Calculated properties

According to DFT-r2SCAN, SrRhPb$_3$ (I4mm, tetragonal) has a magnetic moment of 0.0 μB/atom.
According to DFT-r2SCAN, LiTiNb$_2$In$_2$ (P4/mmm, tetragonal) has a formation energy of -0.1 eV/atom.
According to linear response in PBEsol, ThBeGa₂B (I4mm, tetragonal) has an electron-phonon coupling λ of 0.41.
At the DFT-r2SCAN level, Rb2MoSe4 (Pnma) shows an electronic permittivity by r2SCAN of 5.25.